Simulation summary

Ni₃Co₄(0001) (P6₃/m), 7.9 Å thin film
functional: HSEsol
remark: doubtful
work function: 4.80 eV

Sr₃AsSb(100) (Pmmn), 9.5 Å thin film
functional: HSE06
avg. NN distance r_NN: 3.060 Å
film thickness t from the outermost nuclear positions: 8.003 Å
minimum distance between any two atoms: 2.986 Å

Rh₂FeHf₃ (P4/mmm), substitutional Au impurity at the Rh site, 1-in-8 replacement
functional: r2SCAN
density of electronic states g(E) within roughly 0.4 eV on either side of the Fermi level: 0.668 states/eV per atom
spin polarization near E_F: 8.68 %
net spin magnetic moment per cell: 3.755 μ_B
largest atomic spin magnetic moment: 1.757 μ_B

PtSrSb(11-20) (P-6m2), 9.0 Å thin film
functional: LDA
remark: doubtful: it includes the strain energy of another functional's geometry
E_surf: 1.02 J m-2

nickel(II) dicyanamide (P4₂/mnm), substitutional Ga impurity at the C site, 1-in-16 replacement
functional: PBEsol+DMFT
largest long-lived d-shell local moment in the paramagnetic state: 1.780 μ_B
max. d-shell μ_inst: 1.852 μ_B

TaNbW14 (Cmmm)
functional: SG4
density of electronic states g(E) within roughly 0.4 eV on either side of the Fermi level: 0.412 states/eV per atom

Au14AgAl (P4/mmm), neutral Au vacancy (site 1 of 5), 32-atom cell, from the pure elements
functional: r2SCAN
formation energy: 0.53 eV

Zn₆CuHf₂(0001) (P-3m1), 11.1 Å thin film
functional: r2SCAN
density of electronic states g(E) within roughly 0.2 eV on either side of the Fermi level: 0.801 states/eV per atom

VCo (P6₃/mmc)
functional: r2SCAN
remark: doubtful
mean atomic volume: 11.7 Å^3/atom

Al₄GaInN₂P₄ (Cm)
functional: TPSS
electron effective mass m*: 0.17 mₑ

TaZr₃S₈ (R-3m), neutral vacancy on the S sublattice (next to 1 Ta and 2 Zr), 24-atom supercell
functional: HSE06+D3(BJ)
density of electronic states g(E) within roughly 0.4 eV on either side of the Fermi level: 0.280 states/eV per atom

AlIn₂AsSb₂ (Pm), neutral vacancy on the Al sublattice (next to 2 As and 2 Sb), 24-atom supercell, referenced to the pure elements
functional: r2SCAN
remark: doubtful
formation energy: 2.74 eV

RhRuNbSc (F-43m), neutral Ru-on-Sc antisite defect, 32-atom supercell
functional: vdW-DF2
density of electronic states g(E) within roughly 0.4 eV on either side of the Fermi level: 0.803 states/eV per atom

LiNbO3-type MgTiO3 (R3c), Sn substituting for Mg, 1 in 8
functional: PBEsol
substitution energy: 4.68 eV

Fe6Co2Pd3Ni (P4mm)
functional: optB88-vdW
density of electronic states g(E) within roughly 0.4 eV on either side of the Fermi level: 0.889 states/eV per atom
spin polarization near E_F: -56.71 %
largest atomic spin magnetic moment: 2.861 μ_B

ZnIrZr₂(010) (P2₁/m), 8.6 Å thin film
functional: r2SCAN
work function: 3.94 eV

BiAgFr₂I₆ (Fm-3m), substitutional Pb impurity at the Bi site, 1-in-4 replacement
functional: r2SCAN
remark: doubtful
substitution energy: -0.12 eV

MnFe₄Si₇ (I4/mmm), middle pair
functional: r2SCAN
minimum Mn–Mn separation: 2.920 Å

molybdenum monophosphide (P3m1), substitutional Zr impurity at the Mo site, 1-in-18 replacement
functional: PBEsol
substitution energy: -0.72 eV

ZrIn₂F₆ (C2/m)
functional: HSE06
theoretical direct band gap: 4.327 eV

In₂Rh₃Mg (P4/mmm), substitutional Cd impurity at the In site, 1-in-8 replacement
functional: r2SCAN
density of electronic states g(E) within roughly 0.4 eV on either side of the Fermi level: 0.305 states/eV per atom

MoSrF₆ (Fm-3m), neutral vacancy on the Sr sublattice, 32-atom supercell
functional: r2SCAN
mean outward NN displacement Δr around the defect: 0.122 Å
maximum displacement of a host atom from its unrelaxed position: 0.122 Å

AlCdCuS₃ (Cm), neutral vacancy on the S sublattice (next to 1 Al, 2 Cd and 1 Cu), 36-atom supercell, referenced to the pure elements
functional: optB88-vdW
remark: doubtful: it includes the strain energy of another functional's geometry
formation energy: 2.51 eV

Ga₃NiCo₂ (P-3m1)
functional: r2SCAN
magnetization M: 0.31 μB per atom